{"formula": "alpha-alumina", "case": "niobium at the aluminum position, charge -1, spin 3/2, about C3 symmetry, nucleus: Al with 6 O at 1.81 to 1.98 Å, 3.55 Å from the atom with the most spin, mean of 3 alike", "xc": "PBEsol on HSE06 geometries", "remark": "the isotropic part lacks core polarization", "a_iso(²⁷Al) [MHz]": 8.75, "²⁷Al anisotropic hyperfine constant b (A∥ = a + 2b) [MHz]": 0.57}
{"formula": "clean Mo(110) surface", "case": "C atom (bonded to 2 H, and to 3 Mo of the surface) of intact adsorbed CH2, coverage = 0.89/nm2", "xc": "PBEsol ΔSCF on r²SCAN+rVV10 geometries", "E_B(C 1s) (E_F = 0, calibrated to one experimental line) [eV]": 283.59}
{"formula": "Al(CH₃)₂Cl(a) → Al(CH₃)₂(a) + Cl(a) on Al-terminated Al₃Ta(110) predosed to a coverage of 17.9 Ta atoms/nm²", "case": "1.4 nm² of surface per periodic cell", "xc": "harmonic transition-state theory on RPBE//rev-vdW-DF2", "remark": "a bond is so stretched that an adsorbate may be little more than its pieces; an adsorbed state may be short-lived; it may split as it lands; no saddle was found on the path; may be too fast, as any rise to the separated fragments isn't counted", "log10 of the forward rate constant in s⁻¹ at 200 °C": 10.2, "log10 of the forward rate constant in s⁻¹ at 300 °C": 10.8, "log10 of the forward rate constant in s⁻¹ at 400 °C": 11.3}
{"formula": "interstitial H near the interface of amorphous Al2O3 on SnO(001)", "case": "z = 4.9 Å into a-Al₂O₃ (z = 0 at interface 2), nearest bonded atoms 1 O at q = +1 and 2 Al at q = -1", "xc": "HSE06+D3(BJ)", "remark": "one site in one model; one charge is only metastable; its depth differs with its charge; this method missed its lab check; includes rebonding", "total mass-weighted displacement, 0/-1 [amu^½ Å]": 8.9}
{"formula": "clean GaN(10-10)", "case": "ordered monolayer of the phosphonic acid C12H24F3O3P (R-PO(OH)2 → RPO3H* + H*, R = 12,12,12-trifluorododecyl, H* on a surface anion)", "xc": "optB88-vdW on rev-vdW-DF2 geometries", "remark": "this kind of calculation missed its lab check; at one density or more, protons moved, so the layer isn't quite the equation's product", "grafting density σ with minimum energy per molecule (σ = 2.43, 3.04 or 4.06) [molecules/nm²]": 3.04}
{"formula": "aqueous-phase attack of the HF₂⁻ ion that cleaves the Si–N bond of SiF₃-NHSiF₃ (a cluster representing silicon nitride)", "case": "1 M etchant, 3 more waters treated explicitly, associative channel, distinct from the lowest-lying path found", "xc": "ωB97M-V/C-PCM//B3LYP-D4", "remark": "this method missed its lab check; ωB97M-V's Si-N barriers are far below those from measured etch rates", "overall free-energy barrier ΔG‡ (25 °C, largest climb from the reactants or any earlier minimum) [kJ mol⁻¹]": 38.2}
{"formula": "rock-salt-structured MgO with 2 Ti-for-Mg substitutions and 2 Mg vacancies among 16 formula units", "case": "lowest-energy arrangement among those sampled, no residual stress, space group C2/m, pseudocubic axes a ≤ b ≤ c, single domain, 0 K, constant-strain conditions", "xc": "r²SCAN+rVV10 with PBEsol's Born charges and ε∞", "remark": "this method missed its lab check; r2SCAN+rVV10 misses the rise in permittivity seen in real (Be,Mg)O films", "lowest principal value of the static dielectric constant κ": 10.6, "middle eigenvalue of ε_static": 15.5, "max. principal static k-value": 19.0}
{"formula": "intermediate in the oxidative addition reaction W(CO)₅ + GeH₄ → WH(GeH₃)(CO)₅ in the gas phase", "case": "in the singlet state, with the new bonds and those yet to be cleaved", "xc": "ωB97M-V//ωB97X-D3(BJ)", "remark": "not checked against measurements", "enthalpy at 298 K with respect to the infinitely separated reactants [kJ mol⁻¹]": -96.3}
{"formula": "HCO adsorbate on Ru(0001) predosed with 1.3 cod per square nanometre", "case": "1.59 nm² cell, cod: 1,5-cyclooctadiene", "xc": "rev-vdW-DF2", "remark": "this method missed its lab check on clean surfaces", "energy of formation from CH₄(g), H₂O(g) and H₂(g) [eV]": 1.13}
{"formula": "protolytic elimination of HBr from WBr₂F₃ + HF to form WBrF₄ in the gas phase", "xc": "r²SCAN-D4//ωB97X-D3(BJ)", "remark": "the same calculation in ωB97M-V missed its lab check on transition metals' reaction enthalpies; strong spin-orbit coupling is left out", "ΔH_rxn at 298 K [kJ mol⁻¹]": -8.9}
{"formula": "second intermediate in the aqueous cleavage of the Si-Sb bond of SiF3-SbH2 (a cluster model of antimony-doped silicon) by OH⁻", "case": "3 further explicit waters, etchant at 1 mol/L, associative path; at this point: with the bond broken and a new group on the center", "xc": "ωB97M-V/SMD//B3LYP-D4", "IAO charge on the central Si atom [e]": 2.12, "IAO partial charge of the leaving antimony atom [e]": -0.57, "Wiberg index of the Si–O bond just formed": 0.90}
{"formula": "the gas-phase protolysis Sc(MeCp)3 + N2H4 → Sc(NH2NH)(MeCp)2 + MeCpH", "case": "MeCpH: 1-methylcyclopentadiene", "xc": "ωB97X-D3(BJ)", "distance between the newly bonded Sc and N atoms in the first product [angstrom]": 2.07, "Mayer bond order of the first product's new scandium–nitrogen bond": 1.35, "charge on Sc in the first product from Hirshfeld population analysis [e]": 0.40, "length of the newly formed H–C bond in the second product [angstrom]": 1.11, "MBO(H–C) for the new bond in the second product": 0.92}
{"formula": "the reaction AlH2(Me-amd)* → AlH2* + Me-amd* on Al-terminated Ni2Al3(10-11)", "case": "Me-amd: N,N'-dimethylacetamidinate", "xc": "rev-vdW-DF2", "remark": "this method missed its lab check; the barrier may be far too high, as the path may not begin at the reactant's lowest pose; no saddle, as the path falls straight to the products", "top of the proposed energy profile, referenced to the adsorbed reactant [eV]": 0.57, "E_max(proposed path) − E(gas-phase reactant) [eV]": -2.34}
{"formula": "pyridine adsorbed on InP(100)-(2×2), ending in P dimers with one H each", "case": "associative (non-dissociative) adsorption at 0.72 nm⁻²", "xc": "r²SCAN+rVV10", "shortest N_ads–In_surf bond distance [angstrom]": 2.58}
{"formula": "Al-segregated W(001)/TiN(001) coincidence interface", "case": "Γ = 1/0.80 atoms/nm², 8:9 interface supercell, twisted by 45°, TiN lattice strained -0.2% and -0.2%", "xc": "DFT (PBEsol)", "remark": "the same calculation in r2SCAN missed its lab check; an idealized interface, with no sites tried inside the TiN", "Rice-Wang change in work of separation per solute atom, solute on the TiN fracture surface (negative if embrittling) [eV]": 2.08}
{"formula": "amorphous In-Zn oxide (In:Zn = 2:1)", "case": "In atom (neighbours O at 2.07, 2.16, 2.18, 2.20, 2.27 and 2.45 Å; nearest metal In at 3.12 Å), defect-free, quenched sample 3", "xc": "r2SCAN meta-GGA", "remark": "not checked against measurements; a learned potential made the glass", "initial-state In 1s core-level binding energy shift relative to the In average in the defect-free film [eV]": -0.30}
{"formula": "bare Cu(100)", "case": "recoil ejection of Cu from the surface, kick 25° from the outward normal at a random open azimuth to the Cu atom, which has 8 Cu-Cu bonds to the surface and is outermost, 1.01 nm² cell at 0 K", "xc": "r²SCAN molecular dynamics", "remark": "this method missed its lab check on differences between elements' cohesive energies; may be off, as the trajectory didn't conserve energy well; a weaker kick sends it skimming sideways, and might free it in the end; from the kinematics of one elastic head-on hit from behind, so not a sputtering threshold", "lowest helium ion kinetic energy that can impart the threshold recoil [eV]": 29.7, "lowest neon ion kinetic energy that can impart the threshold recoil [eV]": 9.04, "lowest argon ion kinetic energy that can impart the threshold recoil [eV]": 6.98, "lowest krypton ion kinetic energy that can impart the threshold recoil [eV]": 6.74, "lowest xenon ion kinetic energy that can impart the threshold recoil [eV]": 7.53, "threshold electron energy for knock-on ejection [keV]": 165}
{"formula": "amorphous InGaZnO₄ capped with amorphous Al₂O₃", "case": "In atom (bonded to 5 O at 2.08 to 2.26 Å; 5.6 Å from the defect's centre; 1.1 Å into the amorphous InGaZnO4 from the interface) at an O vacancy with added H (charge +3; 0.4 Å into the amorphous InGaZnO4 from the interface) in a stack", "xc": "r²SCAN ΔSCF on HSE06 geometries", "remark": "atoms' shifts narrowly missed their lab check; one small model of the interface; includes a wider rearrangement of the stack; an unsure alignment; atoms move off their sites; the passivant doesn't stay bonded at the defect", "In 3d binding energy shift with respect to the same atom without the defect [eV]": 0.73}
{"formula": "4H-silicon carbide", "sg": "P6₃mc", "case": "pair made of hydrogen in an interstitial position and a carbon monovacancy, at the k site of C, total magnetic moment 0 μ_B for q = +1 and 1 μ_B for q = 0", "xc": "r²SCAN + one-dimensional multiphonon theory with HSE06 coupling", "remark": "from an extrapolated curve; other routes probably dominate; such values missed their lab check badly, and real capture can be far faster", "σ_n (direct multiphonon, 300 K, q = +1) [cm²]": 5e-17}
{"formula": "amorphous In-Ga oxide (In:Ga = 2:1)", "case": "O atom (bonded to 3 In and 1 Ga; 3.69 Å from the defect) at an O vacancy holding one H (charge -1; as H on metal; the missing O was bonded to 1 In and 2 Ga; nearest metals In at 1.5 Å, Ga at 2.1 Å, Ga at 2.1 Å, In at 3.2 Å and Ga at 3.4 Å)", "xc": "r2SCAN meta-GGA", "remark": "such values missed their lab check; a learned potential made the glass; the structure isn't a minimum in HSE06; it may ionize in a larger cell; metals trap two of the electrons, and in HSE06 such forms are almost never as stable as charge +1", "C_Q(¹⁷O) [MHz]": 2.67, "EFG asymmetry parameter η": 0.83}
{"formula": "reaction Ti(N(CH3)2)3(Cp)* → Ti(N(CH3)2)2(Cp)* + N(CH3)2* on Si-terminated C54-TiSi2(111) precovered with 4.4 I per nm²", "case": "1.82 nm² of surface per periodic cell", "xc": "harmonic transition-state theory on RPBE//rev-vdW-DF2", "remark": "the layer rearranges into a higher form than its reference, and a lower one may exist; may be too fast, as any rise to the separated fragments isn't counted", "base-10 logarithm of the reaction probability per incident gas molecule at 300 °C, if not blocked by the layer": -30.6}
{"formula": "amorphous In-Ga-Zn oxide (In:Ga:Zn = 3:1:1)", "case": "O atom (bonded to 3 In and 1 Zn; 3.02 Å from the defect) at an O vacancy (charge 0; the missing O was bonded to 3 In and 1 Zn; nearest metals In at 2.0 Å, In at 2.1 Å, Zn at 2.5 Å, In at 2.7 Å and Zn at 2.9 Å)", "xc": "r2SCAN meta-GGA", "remark": "not checked against measurements; a learned potential made the glass; it may ionize in a larger cell; with the core hole its sign may differ", "initial-state O 1s core-level binding energy shift relative to the O average in the defect-free film [eV]": -0.06, "O 1s binding energy shift in the initial-state approximation, relative to the same atom without the defect [eV]": 0.08}
{"formula": "near-interface N vacancy in Al₂SiO₅/GaN(0001)", "case": "d = 0.8 Å from interface 2 into GaN, (000-1) N-face of GaN abutting Al₂SiO₅, NN: 3 Ga + 1 Si", "xc": "HSE06 hybrid DFT", "remark": "one site in one model; one charge is only metastable; not converged with the cell's size; this method missed its lab check", "-2/-3 trap level above the GaN valence band edge [eV]": 4.46, "thermodynamic transition level (-2/-3), energy below the conduction band edge of GaN [eV]": -1.25, "E(-2/-3) − E_V, with E_V of amorphous Al₂SiO₅ [eV]": 5.41, "energy from the -2/-3 transition level up to the amorphous Al₂SiO₅ CBM [eV]": 0.31}
{"formula": "a-In–Ga–Zn–O with cation ratio In:Ga:Zn = 2:1:2", "case": "Ga atom (bonded to 4 O; 3.49 Å from the defect) at an O vacancy with one H 2.3 Å away (charge -1; as H on metal; the missing O was bonded to 2 In and 1 Zn; the metals nearest to the vacant site are In at 1.6 Å, In at 1.8 Å, Zn at 2.3 Å, Zn at 2.8 Å and Zn at 3.3 Å)", "xc": "LAK on r²SCAN geometries", "remark": "such values missed their lab check; a learned potential made the glass; metals trap two of the electrons, and in HSE06 such forms are almost never as stable as charge +1", "⁷¹Ga quadrupole coupling C_Q (eQV_zz/h) [MHz]": 16.9}